{"compound": "CoNiIn", "space_group": "P3m1", "method": "DFT (PBEsol)", "density of states within about 0.2 eV of the Fermi level [states/eV per atom]": 1.025, "spin polarisation near the Fermi level [%]": -46.70, "largest spin moment on one atom [μB]": 1.045}
{"compound": "TaNbN2", "space_group": "P-6m2", "system": "at 6 GPa", "method": "DFT (r2SCAN)", "density of states within about 0.2 eV of the Fermi level [states/eV per atom]": 0.047}
{"compound": "BaPd2Sb2", "space_group": "P4/mmm", "system": "-1% biaxial strain in the (001) plane", "method": "DFT (LDA)", "density of states within about 0.2 eV of the Fermi level [states/eV per atom]": 0.450}
{"compound": "Hf2NbCN2", "space_group": "I4mm", "method": "DFT (r2SCAN)", "density of states within about 0.2 eV of the Fermi level [states/eV per atom]": 0.284}
{"compound": "Sr2ScReO6", "space_group": "Fm-3m", "system": "+2.25% biaxial strain in the (001) plane, other dimensions held", "method": "DFT (PBEsol)", "density of states within about 0.2 eV of the Fermi level [states/eV per atom]": 0.439, "energy relative to the unstrained cell [meV/atom]": 15.13, "mean in-plane stress, positive in tension [GPa]": 8.269}
{"compound": "Mo", "space_group": "Im-3m", "system": "-0.75% biaxial strain in the (001) plane", "method": "PW91", "density of states within about 0.2 eV of the Fermi level [states/eV per atom]": 0.630, "mean Fermi velocity [10⁵ m/s]": 7.941}
{"compound": "NbSbI", "space_group": "P3m1", "method": "DFT (r2SCAN)", "density of states within about 0.2 eV of the Fermi level [states/eV per atom]": 0.766, "mean Fermi velocity [10⁵ m/s]": 3.782}
{"compound": "ScZn2Te3H", "space_group": "P-6m2", "method": "DFT (r2SCAN)", "density of states within about 0.2 eV of the Fermi level [states/eV per atom]": 0.096}
{"compound": "HfVO4", "space_group": "Cmmm", "system": "+0.75% uniaxial strain along [001]", "method": "DFT (PBE)", "density of states within about 0.2 eV of the Fermi level [states/eV per atom]": 0.466, "spin polarisation near the Fermi level [%]": 100, "largest spin moment on one atom [μB]": 1.024, "energy relative to the unstrained cell [meV/atom]": 0.522, "uniaxial stress, positive in tension [GPa]": 2.121}
{"compound": "RbAgF3", "space_group": "Pm-3m", "method": "WC", "density of states within about 0.2 eV of the Fermi level [states/eV per atom]": 0.257}
{"compound": "Mn2SiGe", "space_group": "P2_1", "method": "DFT (r2SCAN)", "density of states within about 0.2 eV of the Fermi level [states/eV per atom]": 0.298, "spin polarisation near the Fermi level [%]": -47.16, "largest spin moment on one atom [μB]": 2.286}
{"compound": "Ti4Si3Ge", "space_group": "P2/m", "system": "at 5 GPa", "method": "AM05", "density of states within about 0.2 eV of the Fermi level [states/eV per atom]": 0.569}
{"compound": "CrVO3", "space_group": "R3c", "system": "+4.5% shear strain between [1-100] and [11-20]", "method": "DFT (PBEsol)", "density of states within about 0.2 eV of the Fermi level [states/eV per atom]": 0.505, "spin polarisation near the Fermi level [%]": -100, "largest spin moment on one atom [μB]": 2.465}
{"compound": "NbWS3Te", "space_group": "P3m1", "method": "DFT (r2SCAN)", "density of states within about 0.2 eV of the Fermi level [states/eV per atom]": 0.452}
{"compound": "Co3Ag3Sn2", "space_group": "R3m", "method": "DFT (r2SCAN)", "density of states within about 0.2 eV of the Fermi level [states/eV per atom]": 0.481, "spin polarisation near the Fermi level [%]": -35.32, "largest spin moment on one atom [μB]": 1.902}
{"compound": "CrMoN2", "space_group": "P-3m1", "system": "-0.5% biaxial strain in the (10-10) plane", "method": "DFT (PBE)", "remark": "doubtful", "density of states within about 0.2 eV of the Fermi level [states/eV per atom]": 0.679, "mean Fermi velocity [10⁵ m/s]": 4.336, "energy relative to the unstrained cell [meV/atom]": 1.168, "mean in-plane stress, positive in tension [GPa]": -3.865}
{"compound": "BeSnCTe", "space_group": "I2_12_12_1", "system": "at 3 GPa", "method": "DFT (r2SCAN)", "remark": "doubtful", "density of states within about 0.2 eV of the Fermi level [states/eV per atom]": 0.102}
{"compound": "Hf2CN", "space_group": "P4/mmm", "system": "+3% biaxial strain in the (100) plane", "method": "DFT (PBE)", "density of states within about 0.2 eV of the Fermi level [states/eV per atom]": 0.238, "mean Fermi velocity [10⁵ m/s]": 8.578, "mean in-plane stress, positive in tension [GPa]": 15.22}
{"compound": "AuAlTe2", "space_group": "P-3m1", "method": "DFT (r2SCAN)", "density of states within about 0.2 eV of the Fermi level [states/eV per atom]": 0.326, "mean Fermi velocity [10⁵ m/s]": 6.193}
{"compound": "NbW2Ta", "space_group": "P2/m", "system": "-2.4% biaxial strain in the (001) plane", "method": "revPBE+SOC", "density of states within about 0.2 eV of the Fermi level [states/eV per atom]": 0.646, "mean Fermi velocity [10⁵ m/s]": 5.899}
{"compound": "HfCoB", "space_group": "P-62m", "method": "optB88-vdW", "density of states within about 0.2 eV of the Fermi level [states/eV per atom]": 0.378}
{"compound": "Mn3InN", "space_group": "Pm-3m", "method": "SCAN", "density of states within about 0.2 eV of the Fermi level [states/eV per atom]": 0.613, "spin polarisation near the Fermi level [%]": -53.56, "largest spin moment on one atom [μB]": 3.294}
{"compound": "Au4PdIn2Sn", "space_group": "Pmm2", "method": "DFT (PBE)", "remark": "doubtful: the k-mesh, or the interpolation on it, may be too coarse", "density of states within about 0.2 eV of the Fermi level [states/eV per atom]": 0.317}
{"compound": "Co4HfZrSi4", "space_group": "C2/m", "system": "+0.75% biaxial strain in the (100) plane", "method": "DFT (PBEsol)", "density of states within about 0.2 eV of the Fermi level [states/eV per atom]": 0.564}
{"compound": "chromium(II) hydride", "space_group": "Fm-3m", "system": "on the lattice of VH2", "method": "DFT (PBEsol)", "density of states within about 0.2 eV of the Fermi level [states/eV per atom]": 0.656, "mean Fermi velocity [10⁵ m/s]": 2.908, "spin polarisation near the Fermi level [%]": 33.49, "largest spin moment on one atom [μB]": 1.054}
{"compound": "SnBiSbSe4", "space_group": "R3m", "method": "revTPSS", "density of states within about 0.2 eV of the Fermi level [states/eV per atom]": 0.389}
{"compound": "HfMoNb2Si4", "space_group": "Pmmm", "system": "at 20 GPa", "method": "revPBE", "density of states within about 0.2 eV of the Fermi level [states/eV per atom]": 0.512}
{"compound": "NbSiC2", "space_group": "P3m1", "method": "LDA (VWN)", "density of states within about 0.2 eV of the Fermi level [states/eV per atom]": 0.598, "mean Fermi velocity [10⁵ m/s]": 3.000}
{"compound": "Zn3PBi", "space_group": "Pmm2", "method": "DFT (PBE)", "density of states within about 0.2 eV of the Fermi level [states/eV per atom]": 0.249}
{"compound": "TiMoVN3", "space_group": "Imm2", "system": "at 9 GPa", "method": "SCAN", "density of states within about 0.2 eV of the Fermi level [states/eV per atom]": 0.593}
{"compound": "AlPt", "space_group": "Pm-3m", "system": "on the lattice of NiPt", "method": "DFT (r2SCAN)", "density of states within about 0.2 eV of the Fermi level [states/eV per atom]": 0.296}
{"compound": "Ba2RuNbO6", "space_group": "Fm-3m", "method": "DFT (PBE)", "density of states within about 0.2 eV of the Fermi level [states/eV per atom]": 0.344, "spin polarisation near the Fermi level [%]": -86.76, "largest spin moment on one atom [μB]": 0.606}